Computed values

At the r²SCAN+rVV10 level, MoO3·H2O (space group P-1) shows a computed band gap of 3.50 eV. According to r2SCAN meta-GGA, NbMo₈ (space group I4/mmm, no. 139) has a computed band gap of 0.00 eV.